Formula	Symmetry	System	Functional	Remark	Result
Pt5Cu4(100)	I4/mmm	d_slab = 8.1 Å	MGGAC	-	electron work function 4.96 eV
YVN2	P63/mmc	(11-20) surface, 7.7 Å film	optPBE-vdW	doubtful: it includes the strain energy of another functional's geometry	E_surf 2.08 J m⁻²